First-principles data

non-crystalline InGaZnO₄, Zn atom (bonded to 4 O; 3.85 Å from the defect) at interstitial H (charge +1; as a hydroxyl; nearest metals Zn at 2.3 Å, Ga at 2.5 Å, Zn at 2.6 Å, Ga at 2.7 Å and Zn at 3.4 Å) by DFT-r2SCAN (remark: not checked against measurements; a learned potential made the glass; without the cell's charged background, about 0.2 eV higher per unit of positive charge; with the core hole its sign may differ) → Zn 1s binding energy shift in the initial-state approximation, relative to the Zn mean in the pristine film -0.07 eV, defect-induced initial-state shift in the Zn 1s binding energy of the same atom 0.04 eV